Simulation summary

- LaIr2Be2 (#139): DFT-r2SCAN bulk elastic modulus 100 GPa
- CaBe2N2 (#127): DFT-HSE06 magnetization M 0.00 μB per atom
- NaAg2F6 (#1): DFT-r2SCAN maximum local moment m_max 0.27 μ_B, Js 0.03 T, magnitude of the spin polarisation P at the Fermi energy 17 %, energy by which FM order is favored over the best competing order 9 meV per magnetic atom
- PdF2-type CoF2: r2SCAN+U largest altermagnetic splitting between spin-up and spin-down bands 0.15 eV, average altermagnetic spin splitting 0.026 eV, energy gain of the most stable altermagnetic configuration over the lowest non-altermagnetic one 0.1 meV per magnetic atom